According to a search for hops corrected in HSE06 (with a learned potential, which alone relaxed some or all structures), Na2PbI4 (Cmmm) (ion: I, by: vacancy, directions: 1) (remark: here with no correction for the supercell's size) has a migration barrier for I by vacancies along the easiest path, by HSE06 of 0.69 eV.